Task: estimate the HSE06 hybrid DFT result for Gd₃Fe₄AmO₁₂ (No. 6).
Answer: largest magnitude of the magnetisation integrated over one Gd-centred atomic sphere 6.87 Bohr magnetons, largest magnitude of the magnetisation integrated over one Am-centred atomic sphere 5.38 Bohr magnetons and largest magnitude of the magnetisation integrated over one Fe-centred atomic sphere 3.98 Bohr magnetons

Q: What does HSE06 hybrid DFT give for MgCo2Cl6 (C2/m)?
A: The largest magnitude of the magnetisation integrated over one Co-centred atomic sphere is 2.60 Bohr magnetons.

Q: What does HSE06 hybrid DFT give for CaCuO₂ (No. 65)?
A: The largest magnitude of the magnetisation integrated over one Cu-centred atomic sphere is 0.68 Bohr magnetons.
As measured, CaCuO2 (P4/mmm) has an ordered moment of 0.51 μB (for Cu).

Task: estimate the HSE06 hybrid DFT result for Rb₂NiO₂ (No. 139).
Answer: largest magnitude of the magnetisation integrated over one Ni-centred atomic sphere 1.42 Bohr magnetons and largest magnitude of the magnetisation integrated over one O-centred atomic sphere 0.26 Bohr magnetons

Q: What does HSE06 hybrid DFT give for CsMn₂P₆O₁₈ (No. 2)?
A: The largest magnitude of the magnetisation integrated over one Mn-centred atomic sphere is 4.25 Bohr magnetons.

Q: What does HSE06 hybrid DFT give for FeCrF5 (P-1)?
A: The largest magnitude of the magnetisation integrated over one Fe-centred atomic sphere is 3.41 Bohr magnetons and the largest magnitude of the magnetisation integrated over one Cr-centred atomic sphere is 2.41 Bohr magnetons.

Q: What does HSE06 hybrid DFT give for Ir(SO₄)₂ (No. 12)?
A: The largest magnitude of the magnetisation integrated over one Ir-centred atomic sphere is 0.51 Bohr magnetons.

Task: estimate the HSE06 hybrid DFT result for SrLa₇Cu₃ZnO₁₆ (No. 1).
Answer: largest magnitude of the magnetisation integrated over one Cu-centred atomic sphere 0.69 Bohr magnetons

Q: What does HSE06 hybrid DFT give for YCoB₂ (No. 62)?
A: The largest magnitude of the magnetisation integrated over one Co-centred atomic sphere is 1.43 Bohr magnetons.

Task: estimate the HSE06 hybrid DFT result for La4Ce3AcN8 (R-3m).
Answer: largest magnitude of the magnetisation integrated over one Ce-centred atomic sphere 0.82 Bohr magnetons

Task: estimate the HSE06 hybrid DFT result for Mg2CrV3O8 (R-3).
Answer: largest magnitude of the magnetisation integrated over one Cr-centred atomic sphere 2.45 Bohr magnetons and largest magnitude of the magnetisation integrated over one V-centred atomic sphere 1.53 Bohr magnetons

Task: estimate the HSE06 hybrid DFT result for CuSb(PO₄)₂ (No. 11).
Answer: largest magnitude of the magnetisation integrated over one Cu-centred atomic sphere 0.78 Bohr magnetons, largest magnitude of the magnetisation integrated over one Sb-centred atomic sphere 0.14 Bohr magnetons and largest magnitude of the magnetisation integrated over one O-centred atomic sphere 0.10 Bohr magnetons

Q: What does HSE06 hybrid DFT give for SrCa₇Mn₆Fe₂O₂₄ (No. 38)?
A: The largest magnitude of the magnetisation integrated over one Fe-centred atomic sphere is 3.46 Bohr magnetons and the largest magnitude of the magnetisation integrated over one Mn-centred atomic sphere is 2.66 Bohr magnetons.

Task: estimate the HSE06 hybrid DFT result for CsCo₂PaO₆ (No. 63).
Answer: largest magnitude of the magnetisation integrated over one Co-centred atomic sphere 2.84 Bohr magnetons and largest magnitude of the magnetisation integrated over one O-centred atomic sphere 0.23 Bohr magnetons

Q: What does HSE06 hybrid DFT give for Mg₂FeNbO₆ (No. 146)?
A: The largest magnitude of the magnetisation integrated over one Fe-centred atomic sphere is 3.97 Bohr magnetons and the largest magnitude of the magnetisation integrated over one O-centred atomic sphere is 0.13 Bohr magnetons.

Q: What does HSE06 hybrid DFT give for LiPbNp₂O₈ (No. 12)?
A: The largest magnitude of the magnetisation integrated over one Np-centred atomic sphere is 0.94 Bohr magnetons and the largest magnitude of the magnetisation integrated over one Pb-centred atomic sphere is 0.14 Bohr magnetons.

Q: What does HSE06 hybrid DFT give for CsNa₄Hg₃F₁₂ (No. 204)?
A: The largest magnitude of the magnetisation integrated over one Hg-centred atomic sphere is 0.11 Bohr magnetons.

Task: estimate the HSE06 hybrid DFT result for CrNbO4 (Pbcn).
Answer: largest magnitude of the magnetisation integrated over one Cr-centred atomic sphere 2.46 Bohr magnetons

Q: What does HSE06 hybrid DFT give for V₅(PO₄)₂(P₂O₇)₂ (No. 14)?
A: The largest magnitude of the magnetisation integrated over one V-centred atomic sphere is 1.86 Bohr magnetons.

Q: What does HSE06 hybrid DFT give for K₃U₄O₁₂ (No. 166)?
A: The largest magnitude of the magnetisation integrated over one U-centred atomic sphere is 0.90 Bohr magnetons.

Task: estimate the HSE06 hybrid DFT result for La₂CoCrO₆ (No. 148).
Answer: largest magnitude of the magnetisation integrated over one Cr-centred atomic sphere 2.41 Bohr magnetons

Task: estimate the HSE06 hybrid DFT result for Sr₂Fe(PO₄)₃ (No. 15).
Answer: largest magnitude of the magnetisation integrated over one Fe-centred atomic sphere 4.08 Bohr magnetons and largest magnitude of the magnetisation integrated over one O-centred atomic sphere 0.41 Bohr magnetons

Q: What does HSE06 hybrid DFT give for Nb₉MoO₂₅ (No. 5)?
A: The largest magnitude of the magnetisation integrated over one Nb-centred atomic sphere is 0.17 Bohr magnetons.

Q: What does HSE06 hybrid DFT give for Tl₂FeCrF₆ (No. 139)?
A: The largest magnitude of the magnetisation integrated over one Fe-centred atomic sphere is 3.43 Bohr magnetons and the largest magnitude of the magnetisation integrated over one Cr-centred atomic sphere is 3.13 Bohr magnetons.